{"formula": "monoclinic Ca2CdIBr5", "sg": "Cm", "case": "-1.2% [010] uniaxial strain", "xc": "HSE06+D3(BJ)", "mean atomic volume [Å³ per atom]": 31}
{"formula": "Mg2C3", "sg": "Pnnm", "case": "-1.2% biaxial strain in the (001) plane", "xc": "r²SCAN", "mean atomic volume [Å³ per atom]": 12}